Calculations on RuCp2 adsorbed on fluorinated wurtzite ZnO(10-10), with 11.9 F per nm² (coverage 0.75 per nm², intact) with r²SCAN+rVV10 (remark: not checked against measurements; the surface is metastable, as it has a lower form; a bond of the surface opens) yield an adsorption energy (negative if bound) of -1.32 eV.

Calculations on the Rh adatom on the Rh/Si-terminated (101) surface of MnP-type RhSi (top atoms rearranged into the most stable geometry found in the bulk-terminated surface cell) with RPBE (remark: not checked against measurements) yield an effective formation energy at 300 °C relative to the stoichiometric bulk crystal of 0.98 eV.

Calculations on the gas-phase dissociative ionization e⁻ + InMe(Me-amd) → InMe + Me-amd⁺ (rearranged) + 2 e⁻ (Me-amd: N,N'-dimethylacetamidinato) with ωB97M-V//ωB97X-D3(BJ) (remark: not checked against measurements) yield a thermochemical threshold at 0 K of 10.12 eV.

With HSE06, we obtain for oxygen-site sulfur in tetragonal PbTiO3 (Wyckoff 1b site, 1-fold coordinated by Ti, mean neighbour distance 1.76 Å) (remark: a further charge may be stable) a q_max (stable charge states) of 6 e and a minimum stable charge state of 0.00 e.

With ωB97M-V/SMD//B3LYP-D4, we obtain for the first transition state in the aqueous cleavage of the Si-Si bond of SiH2(OH)-SiH2OH (a cluster model of silicon) by OH⁻ (3 further explicit waters, etchant at 1 mol/L, associative path; at this point: Si-O forms and H transfer) a Wiberg bond index of the Si–Si bond to the leaving group of 0.93, an IAO partial charge of the central Si of 0.80 e, a q_IAO(leaving Si) of 0.82 e and a Si-O WBO (bond being formed) of 0.15.

With RPBE//rev-vdW-DF2, we obtain for CH3CH2CHCH2(a) → CH3CHCHCH2(a) + H(a) on the Rh(111) facet an E_TS − E_IS, with the adsorbed reactant as initial state of 0.33 eV and an E_TS relative to the gas-phase reactant of 0.26 eV.

With DD-r²SCAN, we obtain for silicon-site osmium in β-Si3N4 (μ_tot(q = -3) = 1 μB, μ_tot(q = -4) = 2 μB) (remark: one charge is never the lowest (negative U); the spin is unsure; an unsure charge correction) a transition level ε(3-/4-) measured from the VBM of 5.26 eV and a transition level ε(3-/4-) measured down from the CBM of 1.69 eV.

With transition-state theory on optB88-vdW//r²SCAN+rVV10, we obtain for the reaction OH* + aniline → NHPh* + H2O on TiN(111) capped by 1 ML O in the next-layer N positions, with one in three O bearing H (0.93 nm² supercell, gas pressure 10 Pa) (remark: not checked against measurements) an E_A (Arrhenius) for volatile product desorption at 250 °C of 0.57 eV and a decadic logarithm of the rate constant for release of the gaseous product from the surface in s⁻¹ at 250 °C of 10.3.

With harmonic transition-state theory on optB88-vdW//rev-vdW-DF2, we obtain for CHNH2* → CHNH* + H* on the Si/Ti-terminated C54-TiSi2(131) surface (lattice parameters a < b < c) (remark: the same calculation in rev-vdW-DF2 missed its lab check on barriers) a log10 of the forward rate coefficient in s⁻¹ at 200 °C of 3.5, a log10 of the forward rate coefficient in s⁻¹ at 300 °C of 5.1, a log10 of the forward rate coefficient in s⁻¹ at 400 °C of 6.3 and a log10 of the reverse rate coefficient in s⁻¹ per surface site at 300 °C, for unit coverages of the reacting species of 3.6.

Calculations on the initial uptake of (cyclopentadienyl)trimethoxohafnium with no inhibitor on clean Cu(111) surface versus an a-Al2O3 surface with 7.2 OH groups per nm² (precursor partial pressure 10 Pa) with transition-state theory on optB88-vdW//r²SCAN+rVV10 (no better than guessing on published processes) (remark: r2SCAN+rVV10 missed its lab check on sticking probabilities; first steps on ideal surfaces, not a film's selectivity; one patch of a glass that a learned potential made; the limits are for a further step that takes 1 s or no time; the slab has a lower form; this approach missed its lab check on selectivity) yield a lower bound on the orders of magnitude by which uptake is faster on Cu(111) than on Al2O3 at 150 °C of -6.0, a lower bound on the orders of magnitude by which uptake is faster on Cu(111) than on Al2O3 at 250 °C of -8.6, a lower bound on the orders of magnitude by which uptake is faster on Cu(111) than on Al2O3 at 350 °C of -10.5, a log10(uptake rate on Cu(111) / uptake rate on Al2O3) at 150 °C, upper limit of -4.4, a log10(uptake rate on Cu(111) / uptake rate on Al2O3) at 250 °C, upper limit of -5.1 and a log10(uptake rate on Cu(111) / uptake rate on Al2O3) at 350 °C, upper limit of -5.5.

Calculations on titanium osmium phosphide (TiOsP) (space group P-62m, hexagonal) (structure optimized with r2SCAN) with PBEsol yield a Fermi velocity averaged over the Fermi surface of 2.40 ×10⁵ m/s.

With PBEsol ΔSCF on r²SCAN+rVV10 geometries, we obtain for a C atom (in C13H17HfO; bonded to 3 C and Hf; one of 2 alike) of the adsorbed product of the step Si-H* + Hf(MeCp)2Me(OMe) → Si-Hf(MeCp)2(OMe)* + CH4 on H-terminated Si(100)-(2×1) (one H per dimer atom) (at a coverage of 0.85/nm²) (remark: not checked against measurements; the product may have lower forms) a core-level C 1s binding-energy shift (relative to C bonded to 3 C and Hf in gaseous Hf(MeCp)2Me(OMe)) of -0.31 eV.

With B3LYP-D4/C-PCM with no outer waters, we obtain for [Ga(C2O4)(H2O)4]+ in water (octahedral, singlet, ligand bound by 2 carboxyl O; ligand, in any protonation state: oxalate) a shortest Ga–O(carboxyl) bond length of 1.943 Å, a maximum Ga–O(carboxyl) bond distance of 1.948 Å, a shortest Ga–OH2 bond length of 2.003 Å and a max. gallium–water bond length r(Ga–O_w) of 2.038 Å.

With B2GP-PLYP-D3(BJ)//ωB97X-D3(BJ), we obtain for the gas-phase ion-pair formation e⁻ + MoCp(CO)2 → MoCp(CO)⁻ + CO⁺ + e⁻ (remark: not checked against measurements; a ground state's spin is unsure) a thermochemical threshold at 0 K of 15.59 eV.

With r2SCAN, we obtain for nickel silicide (NiSi) (space group Pnma, orthorhombic) (MnP structure with b < a < c, under uniaxial tensile stress in the [100] direction) a tensile modulus at low strain of 183 GPa.

With PBEsol, we obtain for polar o-ZrO2 co-doped with cation-site Sc (6.25%) and anion-site F (3.12%) (relaxed lattice parameters and positions (zero stress), one Zr30Sc2O62F2 SQS, no configurational averaging) an average low-frequency dielectric constant at constant strain of 25.5, an ε_a at fixed strain (static, long axis) of 22.1, a strain-clamped static dielectric constant ε_bb of 27.5 and a static dielectric tensor component ε_33 at fixed strain, with 3 along the polar axis c of 27.0.